Relaxed structures from a DFT study of N on Si's site at the Si core of the basal 90° Shockley partial in SiC (P63mc)

They can include metastable forms and reference structures, such as a clean host or a free molecule. Learned potentials proposed many of the starting structures, and made any amorphous part.

The defect in the dipole's cell (C448NSi447, charge -1), relaxed in r2SCAN:
896
Lattice="19.5527 -20.1928 -1.5565 17.7566 20.1928 1.5522 0 0 12.3107" pbc="T T T"
Si 8.975 -2.388 -0.185
C 8.89 -5.506 -0.065
C 17.577 -17.967 -0.01
Si 19.363 -17.345 -0.006
C 19.452 -15.45 -0.01
Si 15.932 -14.806 -0.013
Si 21.239 -14.825 -0.01
C 15.968 -12.912 -0.013
C 21.282 -12.922 -0.013
Si 14.202 -12.288 -0.019
Si 19.509 -12.292 -0.013
Si 24.852 -12.308 -0.018
C 14.203 -10.41 -0.018
C 19.52 -10.398 -0.013
C 24.865 -10.397 -0.013
Si 12.429 -9.797 -0.02
Si 17.741 -9.771 -0.015
Si 23.084 -9.754 -0.012
Si 28.433 -9.756 -0.013
C 12.412 -7.921 -0.023
C 17.721 -7.877 -0.014
C 23.077 -7.843 -0.009
C 28.442 -7.829 -0.005
Si 8.884 -7.356 -0.038
Si 14.171 -7.287 -0.016
Si 19.49 -7.243 -0.011
Si 24.861 -7.193 -0.007
Si 30.235 -7.197 -0.01
C 14.131 -5.409 -0.011
C 19.438 -5.352 -0.009
C 24.832 -5.282 -0.002
C 30.263 -5.288 -0.01
Si 10.645 -4.89 -0.021
Si 5.407 -4.813 -0.021
Si 15.876 -4.751 -0.009
Si 21.204 -4.706 -0.01
Si 32.085 -4.684 -0.005
Si 26.625 -4.605 0.032
C 10.654 -3.058 -0.01
C 5.49 -2.926 -0.017
C 15.776 -2.859 -0.002
C 21.09 -2.811 -0.014
C 32.181 -2.805 -0.009
Si 13.991 -2.256 0.001
Si 3.788 -2.239 0.014
Si 19.272 -2.199 -0.008
Si 24.662 -2.115 0.007
Si 30.406 -2.047 0.014
C 13.787 -0.368 0.026
C 19.064 -0.314 -0.007
C 36.013 -0.304 0.006
C 26.574 -2.666 0.087
C 4.055 -0.346 0.075
C 30.761 -0.292 0.107
Si 5.931 0.243 0.125
Si 11.993 0.228 0.07
Si 27.23 0.528 0.367
Si 9.406 0.204 1.202
C 8.072 -3.029 1.362
Si 25.118 0.527 1.392
C 8.968 2.095 1.414
C 20.232 -17.98 1.537
Si 22.037 -17.363 1.539
C 22.118 -15.466 1.531
C 16.805 -15.435 1.527
Si 23.918 -14.851 1.523
Si 18.58 -14.812 1.527
C 13.325 -12.888 1.523
C 18.622 -12.914 1.526
C 23.953 -12.939 1.523
Si 16.854 -12.286 1.524
Si 22.177 -12.296 1.526
C 11.548 -10.417 1.517
C 16.859 -10.401 1.523
C 22.19 -10.394 1.527
C 27.539 -10.407 1.525
Si 9.773 -9.812 1.518
Si 15.083 -9.782 1.521
Si 20.408 -9.763 1.527
Si 25.76 -9.752 1.527
C 9.765 -7.946 1.508
C 15.063 -7.897 1.521
C 20.392 -7.863 1.528
C 25.762 -7.831 1.531
Si 11.53 -7.329 1.522
Si 16.824 -7.26 1.526
Si 22.169 -7.224 1.529
Si 27.549 -7.181 1.537
C 6.256 -5.457 1.515
C 11.51 -5.466 1.526
C 16.774 -5.374 1.529
C 22.121 -5.33 1.53
Si 8.029 -4.878 1.456
Si 13.243 -4.79 1.527
Si 18.529 -4.728 1.53
Si 23.897 -4.672 1.533
Si 29.387 -4.646 1.544
C 2.889 -2.871 1.545
C 13.169 -2.898 1.54
C 18.416 -2.834 1.531
C 23.784 -2.778 1.531
Si 6.372 -2.359 1.528
Si 11.397 -2.313 1.525
Si 16.614 -2.218 1.539
Si 21.95 -2.175 1.528
Si 33.113 -2.162 1.532
C 21.713 -0.293 1.518
C 33.398 -0.28 1.536
Si 19.909 0.327 1.533
Si 35.167 0.331 1.546
Si 29.977 0.352 1.541
C 14.384 2.177 1.549
C 19.731 2.219 1.536
C 24.919 2.379 1.542
Si 5.18 2.796 1.546
Si 10.753 2.758 1.515
Si 16.157 2.821 1.543
Si 21.477 2.862 1.532
Si 31.85 2.875 1.54
C 5.248 4.698 1.537
C 10.688 4.66 1.531
C 16.069 4.712 1.54
C 21.398 4.748 1.539
C 31.918 4.769 1.539
Si 7.055 5.309 1.51
Si 12.47 5.317 1.539
Si 17.84 5.355 1.539
Si 23.15 5.401 1.543
Si 28.436 5.422 1.519
C 7.077 7.231 1.528
C 12.444 7.228 1.541
C 17.798 7.251 1.541
C 23.118 7.281 1.541
C 28.43 7.299 1.525
Si 10.654 7.858 1.539
Si 16.013 7.872 1.543
Si 21.342 7.886 1.54
Si 26.655 7.905 1.538
C 10.658 9.774 1.545
C 16.006 9.766 1.545
C 21.328 9.765 1.54
C 26.646 9.77 1.533
Si 14.228 10.407 1.545
Si 19.557 10.397 1.543
Si 24.869 10.379 1.536
C 24.867 12.248 1.533
C 14.249 12.313 1.549
C 19.571 12.287 1.546
Si 16.037 12.934 1.55
Si 21.346 12.899 1.542
C 21.389 14.78 1.545
C 27.556 -5.266 1.55
C 29.455 -2.767 1.557
Si 27.679 -2.088 1.618
C 11.157 -0.422 1.592
C 1.346 -0.317 1.559
C 16.396 -0.332 1.555
Si 3.15 0.302 1.572
Si 14.574 0.284 1.581
C 3.353 2.194 1.554
C 30.085 2.266 1.561
Si 26.67 2.983 1.593
C 26.666 4.841 1.561
C 16.093 14.825 1.554
Si 17.888 15.452 1.553
C 18.004 17.346 1.561
Si 16.251 17.996 1.562
C 6.745 -0.523 1.761
C 28.175 -0.244 1.76
C 8.278 -0.528 2.473
Si 8.809 -2.359 2.905
Si 8.882 -7.342 3.042
C 8.879 -5.481 3.018
Si 10.618 -4.834 3.047
Si 24.693 -2.118 3.044
C 24.422 -0.236 2.993
Si 22.57 0.358 3.041
Si 7.941 2.719 2.973
C 7.954 4.642 3.027
C 17.577 -17.965 3.07
Si 19.364 -17.343 3.073
C 19.451 -15.449 3.068
Si 15.948 -14.785 3.065
Si 21.238 -14.824 3.068
C 15.976 -12.898 3.065
C 21.281 -12.921 3.065
Si 14.207 -12.281 3.062
Si 19.509 -12.29 3.066
Si 24.854 -12.31 3.06
C 14.206 -10.407 3.061
C 19.519 -10.397 3.066
C 24.866 -10.398 3.065
Si 12.431 -9.8 3.057
Si 17.74 -9.77 3.064
Si 23.084 -9.756 3.066
Si 28.432 -9.755 3.067
C 12.418 -7.93 3.055
C 17.72 -7.876 3.065
C 23.076 -7.845 3.068
C 28.441 -7.828 3.078
Si 14.173 -7.288 3.059
Si 19.49 -7.243 3.067
Si 24.86 -7.196 3.069
Si 30.235 -7.199 3.082
C 14.134 -5.409 3.062
C 19.436 -5.353 3.069
C 24.832 -5.288 3.071
C 30.263 -5.289 3.096
Si 5.408 -4.819 3.065
Si 15.876 -4.749 3.068
Si 21.203 -4.707 3.068
Si 32.087 -4.69 3.081
Si 26.625 -4.616 3.079
C 5.495 -2.941 3.075
C 10.576 -2.938 3.055
C 15.773 -2.855 3.075
C 21.085 -2.815 3.067
C 32.183 -2.8 3.089
C 26.573 -2.688 3.084
Si 3.783 -2.248 3.085
Si 13.982 -2.25 3.083
Si 19.27 -2.2 3.07
Si 30.413 -2.098 3.087
C 13.703 -0.367 3.138
C 3.971 -0.35 3.116
C 19.055 -0.316 3.066
C 36.016 -0.302 3.096
C 30.823 -0.244 3.089
Si 5.764 0.24 3.15
Si 0.506 0.319 3.105
Si 17.255 0.31 3.082
Si 32.566 0.351 3.071
C 6.068 2.131 3.07
C 11.664 2.119 3.086
C 17.074 2.203 3.079
C 22.358 2.245 3.074
C 32.712 2.252 3.079
C 27.528 2.376 3.142
Si 13.455 2.782 3.089
Si 18.83 2.842 3.074
Si 24.078 2.925 3.09
Si 34.481 2.865 3.078
Si 29.281 2.989 3.075
C 13.378 4.681 3.08
C 18.742 4.729 3.077
C 24.032 4.799 3.091
C 29.299 4.846 3.069
Si 9.758 5.281 3.066
Si 15.158 5.336 3.081
Si 20.503 5.372 3.076
Si 25.786 5.442 3.094
Si 31.069 5.427 3.073
C 9.758 7.209 3.077
C 15.122 7.239 3.082
C 20.463 7.262 3.078
C 25.77 7.31 3.081
Si 7.978 7.866 3.071
Si 13.333 7.863 3.082
Si 18.683 7.878 3.08
Si 23.995 7.902 3.078
Si 29.31 7.908 3.068
C 13.332 9.769 3.085
C 18.671 9.765 3.082
C 23.983 9.769 3.076
Si 11.552 10.424 3.085
Si 16.897 10.401 3.084
Si 22.211 10.39 3.079
C 11.568 12.344 3.091
C 16.917 12.298 3.088
C 22.216 12.27 3.08
Si 18.697 12.92 3.086
Si 23.99 12.867 3.072
Si 13.365 12.956 3.09
C 13.413 14.849 3.094
C 18.752 14.808 3.09
Si 20.536 15.428 3.087
Si 15.219 15.472 3.094
C 15.332 17.365 3.1
Si 18.909 17.979 3.101
Si 11.823 0.219 3.186
Si 27.887 0.564 3.446
Si 8.339 0.213 4.295
C 8.058 -3.008 4.496
Si 29.971 0.548 4.498
C 8.796 2.081 4.504
C 20.227 -17.979 4.613
Si 22.033 -17.36 4.615
C 22.117 -15.464 4.606
C 16.804 -15.435 4.605
Si 18.581 -14.812 4.608
Si 23.916 -14.849 4.599
C 13.321 -12.887 4.601
C 18.622 -12.914 4.606
C 23.952 -12.938 4.599
Si 16.855 -12.284 4.604
Si 22.176 -12.296 4.604
C 11.549 -10.41 4.596
C 16.859 -10.399 4.604
C 22.19 -10.394 4.605
C 27.539 -10.407 4.603
Si 9.772 -9.81 4.593
Si 15.083 -9.779 4.601
Si 20.408 -9.762 4.605
Si 25.76 -9.75 4.605
C 9.765 -7.946 4.581
C 15.062 -7.893 4.601
C 20.393 -7.861 4.606
C 25.761 -7.828 4.61
Si 11.529 -7.326 4.585
Si 16.824 -7.259 4.604
Si 22.171 -7.222 4.607
Si 27.545 -7.172 4.617
C 6.257 -5.463 4.597
C 11.508 -5.46 4.58
C 16.773 -5.373 4.607
C 22.127 -5.325 4.608
C 27.534 -5.241 4.631
Si 8.021 -4.869 4.555
Si 13.249 -4.801 4.601
Si 18.529 -4.727 4.608
Si 23.907 -4.666 4.607
Si 29.34 -4.595 4.62
C 2.89 -2.865 4.626
C 13.184 -2.92 4.611
C 18.415 -2.834 4.61
C 23.812 -2.764 4.598
C 29.335 -2.628 4.627
Si 11.417 -2.366 4.625
Si 6.376 -2.3 4.61
Si 16.616 -2.219 4.614
Si 21.957 -2.172 4.6
Si 33.124 -2.17 4.619
C 16.411 -0.332 4.621
C 21.701 -0.292 4.573
C 33.369 -0.281 4.633
Si 14.6 0.286 4.638
Si 19.901 0.327 4.597
Si 35.158 0.335 4.631
Si 25.129 0.386 4.595
C 3.366 2.189 4.639
C 14.4 2.18 4.622
C 19.723 2.219 4.612
C 24.958 2.285 4.624
C 30.14 2.401 4.611
Si 10.684 2.685 4.599
Si 5.199 2.782 4.631
Si 16.165 2.824 4.618
Si 21.466 2.864 4.61
Si 31.892 2.934 4.612
C 10.655 4.62 4.611
C 5.255 4.688 4.617
C 16.073 4.714 4.618
C 21.394 4.75 4.614
C 26.66 4.837 4.637
C 31.94 4.81 4.614
Si 7.062 5.296 4.59
Si 12.453 5.297 4.616
Si 17.842 5.356 4.617
Si 23.142 5.415 4.617
Si 28.424 5.45 4.611
C 7.08 7.223 4.606
C 12.436 7.217 4.619
C 17.8 7.251 4.619
C 23.114 7.29 4.617
C 28.423 7.319 4.611
Si 10.652 7.858 4.617
Si 16.014 7.872 4.62
Si 21.34 7.89 4.617
Si 26.65 7.914 4.617
C 10.657 9.775 4.622
C 16.007 9.766 4.623
C 21.326 9.767 4.618
C 26.642 9.775 4.61
Si 14.229 10.408 4.624
Si 19.556 10.397 4.621
Si 24.868 10.384 4.613
C 14.25 12.312 4.629
C 19.57 12.287 4.624
C 24.866 12.255 4.61
Si 16.038 12.934 4.628
Si 21.345 12.898 4.621
C 16.095 14.825 4.632
C 21.387 14.779 4.624
Si 17.889 15.453 4.631
C 18.006 17.348 4.64
Si 16.252 17.996 4.639
Si 27.385 -2.06 4.679
C 6.595 -0.403 4.691
C 1.358 -0.317 4.656
Si 3.176 0.297 4.675
Si 26.67 2.974 4.663
C 11.027 -0.536 4.836
C 26.898 -0.229 4.805
C 9.485 -0.555 5.513
Si 8.975 -2.388 5.97
C 17.572 -17.966 6.148
C 19.45 -15.451 6.148
Si 15.936 -14.798 6.142
Si 21.239 -14.826 6.147
C 15.969 -12.907 6.141
C 21.281 -12.922 6.144
Si 14.204 -12.28 6.14
Si 19.509 -12.291 6.144
Si 24.852 -12.308 6.138
C 14.203 -10.405 6.139
C 19.52 -10.397 6.144
C 24.865 -10.397 6.143
Si 12.428 -9.795 6.136
Si 17.741 -9.77 6.144
Si 23.084 -9.754 6.144
Si 28.433 -9.755 6.143
C 12.411 -7.919 6.133
C 17.72 -7.876 6.144
C 23.077 -7.844 6.146
Si 8.883 -7.355 6.118
Si 14.171 -7.287 6.14
Si 19.49 -7.242 6.145
Si 24.86 -7.194 6.149
Si 30.233 -7.194 6.147
C 8.89 -5.505 6.091
C 14.131 -5.408 6.144
C 19.438 -5.352 6.146
C 30.258 -5.277 6.149
Si 10.645 -4.89 6.134
Si 5.408 -4.813 6.135
Si 15.876 -4.751 6.147
Si 21.204 -4.705 6.146
C 10.654 -3.058 6.145
C 5.491 -2.926 6.138
C 21.09 -2.81 6.143
Si 19.271 -2.198 6.148
Si 30.371 -2.095 6.149
C 19.063 -0.313 6.15
C 24.238 -0.259 6.1
C 30.647 -0.211 6.093
Si 22.497 0.351 6.125
Si 32.488 0.372 6.141
C 11.691 2.121 6.142
C 22.346 2.246 6.145
Si 7.952 2.723 6.092
Si 24.066 2.934 6.144
Si 29.267 2.968 6.145
C 7.957 4.646 6.127
C 24.026 4.804 6.149
C 29.288 4.837 6.15
Si 9.759 5.284 6.146
Si 7.977 7.866 6.149
Si 29.308 7.919 6.149
Si 19.362 -17.346 6.152
C 28.442 -7.827 6.151
C 24.831 -5.283 6.154
Si 32.078 -4.678 6.152
Si 26.623 -4.609 6.192
C 15.776 -2.858 6.154
C 32.158 -2.778 6.151
Si 13.991 -2.256 6.157
Si 3.789 -2.238 6.17
Si 24.649 -2.112 6.167
C 13.788 -0.367 6.181
C 4.056 -0.346 6.233
C 35.993 -0.302 6.176
Si 11.993 0.228 6.225
Si 0.487 0.322 6.182
Si 17.248 0.31 6.163
C 6.099 2.14 6.186
C 17.071 2.203 6.16
C 32.702 2.258 6.152
C 27.514 2.367 6.214
Si 13.467 2.794 6.152
Si 18.829 2.84 6.155
Si 34.48 2.865 6.16
C 13.383 4.688 6.155
C 18.742 4.728 6.156
Si 15.161 5.339 6.155
Si 20.503 5.372 6.155
Si 25.781 5.445 6.168
Si 31.061 5.427 6.151
C 9.759 7.212 6.154
C 15.124 7.241 6.158
C 20.463 7.261 6.157
C 25.767 7.313 6.158
Si 13.334 7.863 6.157
Si 18.683 7.878 6.158
Si 23.993 7.903 6.156
C 13.333 9.767 6.162
C 18.671 9.765 6.16
C 23.982 9.771 6.153
Si 11.554 10.42 6.163
Si 16.897 10.402 6.162
Si 22.21 10.39 6.157
C 11.573 12.336 6.171
C 16.917 12.299 6.167
C 22.216 12.27 6.158
Si 18.697 12.92 6.165
Si 23.99 12.865 6.151
Si 13.367 12.955 6.17
C 18.752 14.81 6.169
C 13.416 14.851 6.176
Si 20.537 15.431 6.166
Si 15.222 15.47 6.173
C 15.334 17.365 6.179
Si 18.909 17.981 6.183
C 26.565 -2.676 6.253
Si 5.931 0.243 6.281
Si 27.178 0.55 6.526
Si 9.407 0.204 7.357
C 8.072 -3.029 7.518
Si 8.029 -4.878 7.612
Si 25.089 0.539 7.552
C 8.969 2.095 7.569
C 20.228 -17.981 7.694
Si 22.035 -17.364 7.696
C 22.117 -15.467 7.687
C 16.799 -15.437 7.682
Si 23.917 -14.851 7.679
Si 18.577 -14.813 7.686
C 13.325 -12.891 7.678
C 18.619 -12.915 7.683
C 23.952 -12.939 7.678
Si 16.85 -12.293 7.683
Si 22.176 -12.296 7.682
C 11.548 -10.415 7.676
C 16.857 -10.405 7.682
C 22.191 -10.394 7.683
C 27.54 -10.406 7.681
Si 9.773 -9.811 7.674
Si 15.082 -9.783 7.68
Si 20.408 -9.763 7.683
Si 25.761 -9.75 7.682
C 9.765 -7.945 7.664
C 15.063 -7.897 7.678
C 20.392 -7.863 7.684
C 25.764 -7.828 7.687
Si 11.53 -7.329 7.678
Si 16.824 -7.26 7.682
Si 22.169 -7.224 7.685
Si 27.551 -7.177 7.695
C 6.257 -5.457 7.671
C 11.51 -5.466 7.682
C 16.774 -5.373 7.685
C 22.121 -5.33 7.686
C 27.56 -5.258 7.709
Si 13.243 -4.79 7.683
Si 18.529 -4.727 7.685
Si 23.897 -4.672 7.691
Si 29.387 -4.63 7.707
C 2.887 -2.87 7.7
C 13.169 -2.898 7.695
C 18.415 -2.834 7.687
C 23.781 -2.778 7.693
C 29.457 -2.727 7.723
Si 6.372 -2.359 7.683
Si 11.398 -2.313 7.68
Si 16.614 -2.218 7.694
Si 21.946 -2.174 7.687
Si 33.093 -2.162 7.703
C 11.158 -0.422 7.747
C 1.343 -0.317 7.716
C 16.396 -0.332 7.711
C 21.703 -0.291 7.685
C 33.297 -0.273 7.708
Si 3.149 0.302 7.729
Si 14.574 0.284 7.736
Si 19.903 0.327 7.694
Si 35.127 0.336 7.709
Si 29.932 0.441 7.653
C 3.352 2.194 7.71
C 14.384 2.177 7.704
C 19.728 2.22 7.694
C 30.088 2.325 7.661
C 24.908 2.391 7.695
Si 5.179 2.796 7.702
Si 10.753 2.758 7.671
Si 16.157 2.821 7.699
Si 21.474 2.864 7.69
Si 31.859 2.9 7.685
Si 26.658 2.999 7.742
C 5.247 4.697 7.693
C 10.688 4.66 7.687
C 16.069 4.712 7.696
C 21.397 4.749 7.695
C 31.921 4.785 7.69
C 26.659 4.855 7.714
Si 7.055 5.309 7.665
Si 12.47 5.317 7.695
Si 17.84 5.355 7.695
Si 23.149 5.403 7.699
Si 28.419 5.466 7.684
C 7.077 7.231 7.684
C 12.443 7.228 7.697
C 17.798 7.251 7.697
C 23.118 7.283 7.696
C 28.422 7.329 7.687
Si 10.654 7.858 7.695
Si 16.013 7.872 7.698
Si 21.342 7.887 7.696
Si 26.649 7.917 7.695
C 10.657 9.775 7.701
C 16.006 9.766 7.701
C 21.328 9.765 7.696
C 26.642 9.778 7.688
Si 14.228 10.408 7.703
Si 19.557 10.397 7.699
Si 24.866 10.383 7.692
C 14.249 12.315 7.709
C 19.571 12.287 7.702
C 24.865 12.251 7.689
Si 16.038 12.935 7.707
Si 21.346 12.899 7.698
C 16.092 14.828 7.713
C 21.389 14.781 7.701
Si 17.887 15.453 7.71
C 17.999 17.349 7.719
Si 16.245 17.997 7.72
Si 27.667 -2.071 7.77
C 6.746 -0.523 7.916
C 28.171 -0.214 7.887
C 8.279 -0.528 8.628
Si 8.809 -2.359 9.061
Si 7.941 2.719 9.129
C 17.569 -17.967 9.227
Si 19.357 -17.345 9.23
C 19.448 -15.451 9.224
Si 15.924 -14.817 9.221
Si 21.236 -14.825 9.224
C 15.964 -12.92 9.22
C 21.28 -12.922 9.221
Si 14.202 -12.29 9.22
Si 19.507 -12.292 9.222
Si 24.854 -12.31 9.215
C 14.205 -10.413 9.219
C 19.519 -10.398 9.222
C 24.867 -10.398 9.22
Si 12.431 -9.801 9.215
Si 17.74 -9.772 9.22
Si 23.085 -9.755 9.222
Si 28.433 -9.754 9.223
C 12.418 -7.931 9.211
C 17.72 -7.878 9.221
C 23.078 -7.844 9.223
C 28.442 -7.826 9.233
Si 8.883 -7.343 9.198
Si 14.173 -7.288 9.216
Si 19.489 -7.244 9.223
Si 24.862 -7.194 9.225
Si 30.234 -7.194 9.238
C 8.879 -5.482 9.174
C 14.134 -5.409 9.217
C 19.436 -5.353 9.224
C 24.836 -5.284 9.226
Si 5.408 -4.819 9.221
Si 10.618 -4.834 9.203
Si 15.875 -4.749 9.224
Si 21.202 -4.708 9.225
Si 32.07 -4.666 9.241
Si 26.629 -4.607 9.238
C 5.496 -2.941 9.23
C 10.576 -2.938 9.21
C 15.772 -2.855 9.231
C 21.084 -2.816 9.224
C 26.583 -2.673 9.244
Si 3.783 -2.248 9.239
Si 13.982 -2.249 9.239
Si 19.269 -2.2 9.227
Si 24.698 -2.116 9.201
C 19.053 -0.316 9.226
C 35.994 -0.3 9.245
C 24.436 -0.232 9.156
Si 17.253 0.31 9.239
Si 22.574 0.36 9.204
C 6.068 2.131 9.225
C 11.664 2.119 9.242
C 17.074 2.204 9.235
C 22.36 2.247 9.231
C 32.707 2.259 9.223
Si 13.455 2.782 9.244
Si 18.83 2.842 9.231
Si 24.077 2.931 9.248
Si 34.478 2.866 9.238
Si 29.271 3.011 9.185
C 7.954 4.642 9.183
C 13.378 4.681 9.235
C 18.742 4.73 9.233
C 24.031 4.803 9.248
C 29.291 4.86 9.214
Si 9.758 5.281 9.221
Si 15.158 5.336 9.236
Si 20.503 5.373 9.233
Si 31.061 5.423 9.228
C 9.758 7.21 9.232
C 15.122 7.239 9.237
C 20.463 7.262 9.234
C 25.769 7.313 9.239
Si 7.978 7.866 9.227
Si 13.333 7.864 9.238
Si 18.683 7.879 9.235
Si 23.994 7.903 9.236
Si 29.309 7.911 9.231
C 13.331 9.769 9.241
C 18.671 9.766 9.237
C 23.982 9.77 9.231
Si 11.552 10.426 9.241
Si 16.897 10.402 9.24
Si 22.211 10.39 9.235
C 11.567 12.349 9.247
C 16.918 12.299 9.244
C 22.216 12.27 9.236
Si 18.698 12.92 9.242
Si 23.99 12.867 9.228
Si 13.363 12.964 9.248
C 18.752 14.809 9.246
Si 20.537 15.428 9.243
C 30.258 -5.28 9.252
C 32.148 -2.753 9.252
Si 30.367 -2.032 9.309
C 13.702 -0.367 9.294
C 3.973 -0.35 9.27
C 30.664 -0.084 9.289
Si 5.765 0.24 9.304
Si 11.823 0.219 9.342
Si 0.495 0.32 9.257
Si 32.493 0.387 9.279
C 27.519 2.403 9.28
Si 25.784 5.446 9.253
C 13.404 14.866 9.254
Si 15.214 15.477 9.251
C 15.314 17.375 9.257
Si 18.907 17.98 9.257
Si 28.005 0.637 9.571
N 29.699 0.804 10.076
Si 8.34 0.213 10.45
C 30.071 2.195 10.644
Si 9.775 -9.815 10.749
C 9.766 -7.949 10.736
Si 11.529 -7.327 10.741
C 11.508 -5.461 10.735
Si 8.021 -4.87 10.71
C 8.058 -3.008 10.651
C 21.707 -0.294 10.731
Si 25.192 0.398 10.736
C 8.796 2.081 10.659
Si 7.062 5.296 10.745
C 20.229 -17.979 10.766
Si 22.033 -17.361 10.769
C 22.117 -15.465 10.761
C 16.795 -15.445 10.76
Si 18.573 -14.817 10.762
Si 23.917 -14.849 10.754
C 13.319 -12.911 10.755
C 18.618 -12.918 10.76
C 23.952 -12.938 10.754
Si 16.849 -12.294 10.758
Si 22.176 -12.296 10.758
C 11.55 -10.418 10.753
C 16.857 -10.406 10.758
C 22.191 -10.394 10.76
C 27.539 -10.408 10.757
Si 15.083 -9.782 10.756
Si 20.409 -9.763 10.76
Si 25.761 -9.75 10.76
C 15.062 -7.896 10.756
C 20.394 -7.861 10.761
C 25.762 -7.828 10.765
Si 16.824 -7.26 10.759
Si 22.172 -7.222 10.762
Si 27.546 -7.17 10.773
C 6.257 -5.464 10.753
C 16.773 -5.374 10.762
C 22.127 -5.325 10.763
C 27.537 -5.24 10.786
Si 13.249 -4.801 10.756
Si 18.528 -4.728 10.763
Si 23.908 -4.665 10.762
Si 29.343 -4.586 10.782
C 2.89 -2.865 10.78
C 13.183 -2.92 10.766
C 18.414 -2.835 10.766
C 23.815 -2.765 10.753
C 29.332 -2.63 10.803
Si 11.416 -2.366 10.78
Si 6.376 -2.3 10.765
Si 16.615 -2.219 10.77
Si 21.959 -2.174 10.756
Si 33.118 -2.16 10.785
Si 27.427 -2.046 10.834
C 6.595 -0.403 10.846
C 1.359 -0.317 10.803
C 16.41 -0.332 10.777
C 33.355 -0.277 10.788
Si 3.176 0.297 10.826
Si 14.599 0.286 10.794
Si 19.904 0.326 10.754
Si 35.142 0.333 10.789
C 3.366 2.188 10.793
C 14.4 2.18 10.777
C 19.725 2.219 10.768
C 24.969 2.29 10.775
Si 10.684 2.685 10.754
Si 5.199 2.782 10.785
Si 16.165 2.824 10.774
Si 31.844 2.845 10.756
Si 21.47 2.863 10.767
Si 26.678 2.979 10.819
C 10.655 4.62 10.766
C 5.255 4.687 10.773
C 16.073 4.714 10.773
C 21.395 4.75 10.771
C 31.901 4.749 10.765
C 26.662 4.837 10.795
Si 12.453 5.297 10.772
Si 17.842 5.356 10.773
Si 23.143 5.415 10.776
Si 28.43 5.429 10.773
C 7.08 7.223 10.761
C 12.435 7.217 10.774
C 17.799 7.252 10.774
C 23.114 7.29 10.774
C 28.427 7.305 10.772
Si 10.652 7.859 10.772
Si 16.014 7.872 10.775
Si 21.34 7.89 10.773
Si 26.653 7.908 10.775
C 10.657 9.776 10.777
C 16.006 9.766 10.778
C 21.327 9.767 10.774
C 26.644 9.77 10.766
Si 14.229 10.409 10.778
Si 19.556 10.397 10.776
Si 24.869 10.382 10.769
C 14.25 12.314 10.782
C 19.57 12.287 10.779
C 24.867 12.253 10.766
Si 16.038 12.936 10.782
Si 21.345 12.898 10.776
C 16.093 14.829 10.786
C 21.388 14.779 10.779
Si 17.887 15.454 10.786
C 18.001 17.351 10.793
Si 16.245 17.999 10.796
C 27.026 -0.189 10.921
C 11.027 -0.536 10.991
C 9.484 -0.555 11.668
C 24.279 -0.258 12.234
Si 7.952 2.723 12.247
Si 0.494 0.32 12.33
Si 17.248 0.31 12.318
Si 22.523 0.349 12.271
Si 32.454 0.331 12.323
C 6.099 2.14 12.341
C 11.69 2.121 12.297
C 17.072 2.203 12.315
C 22.355 2.244 12.299
C 32.681 2.237 12.309
Si 13.467 2.794 12.308
Si 18.83 2.839 12.31
Si 29.281 2.826 12.292
Si 24.077 2.929 12.302
Si 34.459 2.852 12.316
C 7.958 4.646 12.282
C 13.383 4.688 12.311
C 18.742 4.728 12.311
C 29.303 4.748 12.285
C 24.03 4.8 12.306
Si 9.759 5.284 12.301
Si 15.161 5.339 12.311
Si 20.503 5.371 12.311
Si 25.785 5.439 12.327
Si 31.055 5.391 12.306
C 9.759 7.212 12.309
C 15.124 7.241 12.313
C 20.463 7.261 12.312
C 25.768 7.307 12.315
Si 7.978 7.866 12.304
Si 13.334 7.863 12.312
Si 18.683 7.878 12.313
Si 23.994 7.901 12.313
Si 29.312 7.908 12.305
C 13.333 9.767 12.315
C 18.671 9.765 12.315
C 23.983 9.768 12.309
Si 11.554 10.42 12.317
Si 16.897 10.402 12.317
Si 22.211 10.389 12.312
C 11.573 12.335 12.323
C 16.917 12.299 12.32
C 22.217 12.269 12.313
Si 18.698 12.92 12.319
Si 23.991 12.863 12.307
Si 13.366 12.958 12.32
C 18.752 14.81 12.323
C 13.414 14.854 12.322
Si 20.537 15.431 12.321
Si 15.219 15.474 12.327
C 15.332 17.368 12.331
Si 18.909 17.98 12.336
C 27.509 2.347 12.376
